A V_C (q = 0) center (site 1 of 3) in rhombohedral Hf₂Mo₂C₃ (R3m) (28-atom supercell, elemental reference states) was studied in DFT-r2SCAN, where its E_form equals 2.05 eV.

Within DFT (LDA), B substituting for Si in Si4C3Ge (P-43m) (1 in 32) (remark: doubtful) is found to have a DOS within ~0.4 eV of EF of 0.149 states/eV per atom.

Within WC, a (100)-oriented orthorhombic Na₃LiAgCl₃Br₂ surface (Imm2) (d_slab = 7.9 Å) is found to have a computed bandgap energy of 2.56 eV.

Within DFT-PBE, a (010)-oriented orthorhombic TiRe surface (Cmmm) (d_slab = 4.6 Å) is found to have a surface energy σ of 2.60 J m-2.